Formula	Symmetry	System	Functional	Density of states within about 0.4 eV of the Fermi energy [states/eV per atom]
LiAuCu	Imma	Al substituting for Li, 12.5% Al	PBE	0.328